amorphous oxide of Ga and Zn in the atomic ratio 5:1, 12 Zn atoms, melt-quench model no. 7, without defects
functional: DFT-r2SCAN
remark: not checked against measurements; a learned potential made the glass
initial-state Zn 1s core-level shift (CLS) from the mean binding energy of all Zn sites, averaged over the 8 with 4 O nearest neighbours: 0.05 eV
initial-state Zn 1s core-level shift (CLS) from the mean binding energy of all Zn sites, averaged over the 4 with 5 O nearest neighbours: -0.09 eV